First-principles data

crystal, symmetry, case, functional, remark, result
InGaZnO4 (amorphous), -, "O atom (bonded to 1 In and 2 Ga at 1.81 to 2.06 Å), undefected host, quenched structure no. 4", LAK on r2SCAN geometries, such values missed their lab check; a learned potential made the glass, quadrupole coupling C_Q of ¹⁷O 4.81 MHz
amorphous In-Ga-Zn oxide (In:Ga:Zn = 2:1:3), -, "O atom (bonded to 1 In, 2 Ga and 1 Zn at 1.84 to 2.18 Å), defect-free, quenched sample 2", DFT (r2SCAN), such values missed their lab check; a learned potential made the glass, quadrupole coupling C_Q of ¹⁷O 2.44 MHz; field-gradient asymmetry η 0.83
"(Sc, Nb) co-doped monoclinic HfO2 (P21/c) with 12.5% Sc and 12.5% Nb on the cation sites", -, "fully relaxed Hf24Sc4Nb4O64 supercell, one special quasi-random structure", DFT (r2SCAN), not checked against measurements, mean optical permittivity 4.77
hydrogen-terminated silicon (110) surface with one H atom on each topmost Si, -, "reaction Si-H* + AsH3 → Si-AsH2* + H2, 1.25 nm² of surface per supercell", optB88-vdW//r2SCAN+rVV10, r2SCAN+rVV10 missed its lab check on barriers, activation barrier (from the adsorbed state) 1.99 eV; transition-state energy (relative to the separated reactants) 1.78 eV
elementary step RuO(OH)* + * → RuO* + OH* on Ru(0001), -, -, RPBE//rev-vdW-DF2, this method puts whole depositions too far uphill, reaction energy (each species adsorbed separately) 0.14 eV
rhodium, Fm-3m, "free-standing 2.28 nm thick (100) film, number of atomic layers: 12, T: 300 K, transport axis: [001]", PBEsol + non-self-consistent spin-orbit coupling on rescaled r2SCAN geometries, not checked against measurements, ballistic conductance per width (Fermi level shifted by -0.2 eV) 52.4 G₀/nm; ballistic conductance per width (Fermi level shifted by -0.1 eV) 52.2 G₀/nm; ballistic conductance per width (Fermi level shifted by +0.1 eV) 52.4 G₀/nm; ballistic conductance per width (Fermi level shifted by +0.2 eV) 53.6 G₀/nm
the intermediate in the aqueous cleavage of the Si-O bond of Si(CH2CH2CF3)(OH)2-OSiH3 (a cluster model of a low-k film or a silane's monolayer) by F⁻, -, "3 further explicit waters, etchant at 1 mol/L, associative path; at this point: adduct", B3LYP-D4/C-PCM, -, Si-O distance (bond to the leaving group) 1.788 Å; Si-F distance (new bond) 1.759 Å; angle between the new bond and the bond to the leaving group 174 degrees
atomic Cl adsorbed on Si-terminated C54-TiSi2(111) precovered with 7.3 Cl per nm², -, slab area 1.36 × 10⁻¹⁴ cm² per cell, optB88-vdW//rev-vdW-DF2, the same calculation in rev-vdW-DF2 missed its lab check on clean surfaces; the surface itself rearranges; an adsorbed state may be short-lived; the layer has a lower arrangement that the search missed; may include a further rebuilding of the surface, adsorption energy (negative if bound) -3.17 eV; change in adsorption energy from the clean surface (positive if weaker) 0.08 eV
wurtzite aluminum nitride, -, "defect pair of an interstitial H atom and an interstitial H atom, charge -1, spin 1/2, about C3v symmetry, nucleus: Al with 4 N at 1.87 to 1.90 Å and 1 H at 2.00 Å, 2.0 Å from the atom with the most spin, mean of 3 alike", r2SCAN on HSE06 geometries, this charge is never the stable one; the isotropic part lacks core polarization, isotropic ²⁷Al hyperfine coupling a -7.77 MHz; axial ²⁷Al hyperfine coupling b (A∥ = a + 2b) 0.92 MHz
Ge (Fd-3m) with Tl on 1.56% of the Ge sites (6.8×10²⁰ cm⁻³), -, "periodic array of neutral dopants, at the undoped r2SCAN lattice", DFT (r2SCAN), -, mean linear lattice strain if the cell were freed 0.301 %; linear lattice strain per dopant density 4.40 Å³
α-quartz silica, P3_221, "defect pair of an interstitial F atom and C at the O position, charge 0, spin 1/2, about C1 symmetry, nucleus: O with 2 Si at 1.61 to 1.62 Å, 2.74 Å from the atom with the most spin", hybrid DFT (HSE06), -, principal ¹⁷O hyperfine value (smallest in size) -7.07 MHz; principal ¹⁷O hyperfine value (middle in size) -7.15 MHz; principal ¹⁷O hyperfine value (largest in size) -13.6 MHz; core-polarization part of the isotropic ¹⁷O hyperfine coupling 1.34 MHz
"dissociative attachment of a free electron to WH2F3 (gas phase, products WH2F2⁻ and F)", -, -, r2SCAN-D4//ωB97X-D3(BJ), not checked against measurements; a ground state's spin is unsure, thermochemical threshold energy at 0 K 4.06 eV
(3-aminopropyl)triethoxysilane adsorbed on bare TiN(100), -, molecularly adsorbed at 0.56 per nm², rev-vdW-DF2, the same calculation in r2SCAN+rVV10 missed its lab check, adsorption energy (negative if bound) -2.09 eV
aqueous [SnCl4]²⁻, -, "distorted seesaw, singlet", B3LYP-D4/C-PCM with no outer waters, -, shortest bond length from Sn to Cl 2.580 Å; longest bond length from Sn to Cl 2.859 Å
"F adsorbed on clean InP(110), coverage 4.1 nm⁻²", -, "periodic surface cell, 1.47 nm² in area", r2SCAN+rVV10, "a rebuilt layer, which a real surface needn't reach; from a provisional projection", mean F-P ICOHP (added F bonded to 1 P) -9.28 eV; mean F-P bond order ICOBI (added F bonded to 1 P) 0.72
a shorted capacitor of wurtzite Al0.67Sc0.33N (0001) on Pt(111) and under Al(111), -, "8 cation planes thick, ordered alloy with zigzag chains of the rarer cation, fcc Pt and fcc Al strained to fit the film, abrupt single-domain model, polarized toward the top interface", PBEsol with a finer k-mesh on r2SCAN+rVV10 geometries, the same calculation in HSE06 missed its lab check, electron barrier (interface that the polarization points away from) 1.42 eV; electron barrier (interface that the polarization points toward) 0.75 eV; hole barrier (interface that the polarization points away from) 1.20 eV; hole barrier (interface that the polarization points toward) 1.87 eV
HZO, Pc, "defect pair of an interstitial H atom and C at the O position, polar orthorhombic phase, Hf and Zr in alternate (001) planes, charge +1, at a 3-fold site of O, C1 symmetry, local vibrational mode: the highest of 4, mainly a stretch of C-H", PBEsol at r2SCAN's lattice, the structure may be metastable in r2SCAN, harmonic wavenumber 2922 cm-1
a shorted capacitor of polar (Pca21) Hf0.5Zr0.5O2 (111) between Ru(0001) electrodes, -, "6 cation planes thick, ordered alloy, hcp Ru strained to fit the film, abrupt single-domain model, polarization counted from cubic fluorite, with 1/2 O added for each outermost cation at its top interface, polarized away from the top interface", r2SCAN+rVV10, not checked against measurements; includes any change in the interface's reconstruction, "energy change from the stoichiometric interface (relative to O2 at 0 K, uncorrected) -2.53 eV per O added"
"Cu(111) (bare) versus SiOCH, represented by methylated amorphous SiO2 with 2.8 Si–CH3 and 1.4 OH per nm²", -, "initial uptake of pentakis(dimethylamido)tantalum after the inhibitor (dimethylamino)trimethylsilane (100 Pa; a layer with a one-molecule gap in each cell wherever it stays, which leaves SiOCH with none), gas-phase precursor at a pressure of 10 Pa", transition-state theory on rev-vdW-DF2//r2SCAN+rVV10 (no better than guessing on published processes), "this method missed its lab check on sticking probabilities; first steps on ideal surfaces, not a film's selectivity; one patch of a glass that a learned potential made; the slab may have a lower form; this approach missed its lab check on selectivity; uptake on Cu(111) may be too high", log10 of the uptake rate on Cu(111) over that on SiOCH (150 °C) -0.9; log10 of the uptake rate on Cu(111) over that on SiOCH (250 °C) -1.8; log10 of the uptake rate on Cu(111) over that on SiOCH (350 °C) -2.2
C40 VSi2, P6222, r2SCAN structure, hybrid DFT (HSE06), -, mean Fermi velocity 4.09 ×10⁵ m/s
loss of I from Al(CH3CH(CH2)CH3)I* forming Al(CH3CH(CH2)CH3)* and I* over Al3Ti(110) (Al-terminated), -, -, harmonic transition-state theory on RPBE//rev-vdW-DF2, -, "log10 of the forward rate constant in s⁻¹ (200 °C) 11.0; log10 of the forward rate constant in s⁻¹ (300 °C) 11.2; log10 of the forward rate constant in s⁻¹ (400 °C) 11.4; log10 of the backward rate constant in s⁻¹ (300 °C, per site at unit coverages) 11.4"
clean GaN(11-20), -, "reaction Be (adatom) + Ga (top layer) → Be (top layer) + Ga (adatom) (incorporation of an adatom), 1.14 nm² cell", r2SCAN+rVV10, not checked against measurements, incorporation energy (negative if favourable) -1.82 eV
N2 adsorbed on Al-terminated Al3Ta(110), -, -, RPBE//rev-vdW-DF2, the same calculation in rev-vdW-DF2 missed its lab check, adsorption energy (negative if bound) 0.71 eV; formation energy (against NH3(g) and H2(g)) 2.32 eV
baddeleyite-type hafnium oxide, -, "defect pair of an interstitial H atom and Sr at the Hf position, net spin moment: 1 μB for charge -2, 0 μB for charge -3", DD-r2SCAN, one charge is never the lowest (negative U); the pair isn't bound at some charges; such values missed their lab check, "relaxation energy (charge -2, from the geometry of charge -3) 1.73 eV; relaxation energy (charge -3, from the geometry of charge -2) 2.28 eV"
free pair of neutral krypton and iridium atoms, -, "b = 0 trajectory on the lowest electronic state found, as a function of relative translational energy", scalar-relativistic PBE0, not checked against measurements, distance of closest approach (at 300 eV) 0.941 Å; distance of closest approach (at 1000 eV) 0.696 Å; distance of closest approach (at 3000 eV) 0.512 Å
gas-phase dissociative ionization e⁻ + SiMe2(OH) → SiMe2 + OH⁺ + 2 e⁻, -, -, r2SCAN-D4//ωB97X-D3(BJ), not checked against measurements, thermochemical threshold energy at 0 K 17.50 eV
a free-standing (101) film of 3 cation layers cut from tetragonal (P42/nmc) ZrO2, -, "indexed on a 3.6 × 3.6 × 5.2 Å cell, in-plane lattice relaxed, with areas as cut, bare", one-shot HSE06 on r2SCAN+rVV10 orbitals and geometries, "not checked against measurements; the film left that phase as it relaxed, and what it became depends on the search", "excess energy per surface area (mean of both faces, relative to the crystal) 0.897 J/m²; energy relative to the bulk monoclinic (P21/c) phase 521.1 meV per cation"
MoH2Cp2 adsorbed on Si-terminated Mo5Si3(110), -, -, rev-vdW-DF2, this method missed its lab check, "adsorption energy (negative if bound) -1.57 eV; formation energy (against Mo(s), CH4(g) and H2(g)) 10.22 eV"
"(Ga,Sc):Hf0.5Zr0.5O2, tetragonal P42/nmc, 6.25% Ga plus 6.25% Sc cation-site substitution with compensating vacancies on 3.12% of O sites", -, "fully relaxed Hf14Zr14Ga2Sc2O62 supercell, one special quasi-random structure", r2SCAN+rVV10, -, effective coordination number of Ga 4.1; mean bond length of Ga 1.893 Å; effective coordination number of Hf 6.9; mean bond length of Hf 2.143 Å; effective coordination number of Zr 6.7; mean bond length of Zr 2.151 Å
phosphorus substituting for a single nickel atom 4.4 Å beneath the nickel-terminated (100) surface of delta-Ni2Si, -, cell edges b₀ < a₀ < c₀, rev-vdW-DF2, this method missed its lab check on pure metals; the clean slab may be magnetic, "substitution energy (P taken from gaseous PH3 minus 3/2 H2, Ni returned to ferromagnetic solid Ni) 1.89 eV"
"h-BN-like GaN with 33.3% In substitution on the cation sublattice, layers constrained to be planar", -, "wz (0001) in-plane lattice, ε∥ = -3%, 1 SQS, Ga32In16N48", DFT (r2SCAN), the same calculation in HSE06 missed its lab check, calculated band gap (counting any defect levels) 1.2 eV
NiAl(110) (clean surface), -, "N atom (bonded to 2 C and Si, and to Al of the surface) of intact adsorbed SiH3(NEt2), coverage 1.08 × 10¹⁴ cm⁻²", PBEsol ΔSCF on r2SCAN+rVV10 geometries, "its lab check passed, but had no case like this", "core-level N 1s binding energy (from the Fermi level, calibrated to one measured line) 399.20 eV"